Calculated properties

According to r²SCAN, SrB2PtO6 (space group #148) has a lowest optical phonon at the zone centre (negative if imaginary) of 120.7 cm⁻¹, a mean electronic relative permittivity of 4.102, a long-wavelength refractive index (mean over directions) of 2.025 and a birefringence (extraordinary less ordinary index) of -0.357.
At the r²SCAN level, Cd3MgOTe3 (space group #6) shows a lowest optical phonon at the zone centre (negative if imaginary) of -84.40 cm⁻¹.
According to PET-OMat-S (machine-learned potential), Li2K2SeTe (space group #99) (+2.4% uniaxial deformation along [110], cell otherwise fixed) has a lowest optical phonon at the zone centre (negative if imaginary) of 76.43 cm⁻¹.
At the MACE-MPA-0 (machine-learned potential) level, 211 MAX phase vanadium aluminum carbide (under biaxial strain of -1.5% in the (11-20) plane, other dimensions fixed) shows a lowest optical phonon at the zone centre (negative if imaginary) of 111.1 cm⁻¹.
According to rVV10, CdSnSeTe (space group #31) (in the SnGeSeTe lattice) has a lowest optical phonon at the zone centre (negative if imaginary) of 20.76 cm⁻¹.
According to MACE-MPA-0 (machine-learned potential), Pt5Cu4 (space group I4/mmm) has a lowest optical phonon at the zone centre (negative if imaginary) of 78.41 cm⁻¹.
According to HSE06, orthorhombic molybdenum monoboride (biaxial ε_∥ = +1%, (010) plane) has a lowest optical phonon at the zone centre (negative if imaginary) of 200.1 cm⁻¹.
At the r²SCAN level, SrBiBS4 (space group C2/m) (+1.2% biaxial strain in the (100) plane) shows a lowest optical phonon at the zone centre (negative if imaginary) of -25.90 cm⁻¹, a mean electronic relative permittivity of 6.019 and a long-wavelength refractive index (mean over directions) of 2.453.
At the r²SCAN level, Mg3Hf3NiPd5 (space group Cmm2) shows a lowest optical phonon at the zone centre (negative if imaginary) of 65.44 cm⁻¹.
At the HSE06 level, Pb3CdS3Se (space group #160) shows a lowest optical phonon at the zone centre (negative if imaginary) of 36.99 cm⁻¹.
At the r²SCAN+D3(BJ) level, beryllium telluride (BeTe) (space group #166) shows a lowest optical phonon at the zone centre (negative if imaginary) of 43.87 cm⁻¹, a mean lattice thermal conductivity at 300 K of 20.81 W/(m K), a lattice thermal conductivity across the c axis at 300 K of 30.16 W/(m K), a lattice thermal conductivity along the c axis at 300 K of 2.102 W/(m K) and a mean lattice thermal conductivity at 300 K with a single isotope of each element of 22.69 W/(m K).
At the PBEsol level, TaCoO3 (space group #148) shows a lowest optical phonon at the zone centre (negative if imaginary) of 91.78 cm⁻¹.
According to r²SCAN, Ga2In3P4Sb (space group #8) (strained +0.75% in shear between [100] and [010]) has a lowest optical phonon at the zone centre (negative if imaginary) of 58.98 cm⁻¹.
According to r²SCAN+D3(BJ), YPSe4 (space group #2) (P = 0.5 GPa) has a lowest optical phonon at the zone centre (negative if imaginary) of 56.52 cm⁻¹.
At the BEEF-vdW level, TiPtS2Se2 (space group P-3m1) (at 4.5 GPa) shows a lowest optical phonon at the zone centre (negative if imaginary) of 44.82 cm⁻¹.
At the PBEsol level, In4AlAs3Sb2 (space group Imm2) shows a lowest optical phonon at the zone centre (negative if imaginary) of 32.79 cm⁻¹.
According to PBEsol, Al2PAsO8 (space group #65) (strained +3.6% in shear between [001] and [100]) has a lowest optical phonon at the zone centre (negative if imaginary) of 175.1 cm⁻¹.
According to SevenNet-l3i5 (machine-learned potential), arsenopyrite-type iridium pernitride (+2.4% uniaxial deformation along [010], cell otherwise fixed) has a lowest optical phonon at the zone centre (negative if imaginary) of 114.9 cm⁻¹.
According to HSE06, Al2In2PSb3 (space group #115) has a lowest optical phonon at the zone centre (negative if imaginary) of 50.10 cm⁻¹.
According to PBEsol, Lu5C (space group #166) has a lowest optical phonon at the zone centre (negative if imaginary) of 23.58 cm⁻¹.
According to PBEsol, HfTiSi (space group Ima2) has a lowest optical phonon at the zone centre (negative if imaginary) of 119.0 cm⁻¹.
According to r²SCAN, AlGaN2 (space group #166) (P = 3 GPa) has a lowest optical phonon at the zone centre (negative if imaginary) of 197.4 cm⁻¹.
According to r²SCAN, RuNi3Nb8 (space group #12) (under biaxial strain of -3% in the (001) plane, other dimensions fixed) has a lowest optical phonon at the zone centre (negative if imaginary) of 94.51 cm⁻¹.
According to r²SCAN, SnCd4S5 (space group #139) (P = 0.5 GPa) has a lowest optical phonon at the zone centre (negative if imaginary) of 41.93 cm⁻¹.